{"formula": "a-InGaZnO₄ (low density, 5.24 g/cc)", "case": "O atom (neighbours Zn at 1.99 Å (which has 4 O), Zn at 2.09 Å (4 O), In at 2.16 Å (5 O), In at 2.26 Å (5 O)), defect-free, quenched sample 1, 1 eV broadening, energy scale calibrated to ZnO's measured peak", "xc": "LAK with a full core hole on r2SCAN geometries", "remark": "not checked against measurements; a learned potential made the glass", "peak cross-section of the O K-edge absorption (1st of 4 peaks) [Mb]": 1.15, "peak cross-section of the O K-edge absorption (2nd of 4 peaks) [Mb]": 0.50, "peak cross-section of the O K-edge absorption (3rd of 4 peaks) [Mb]": 0.48, "peak cross-section of the O K-edge absorption (4th of 4 peaks) [Mb]": 0.42}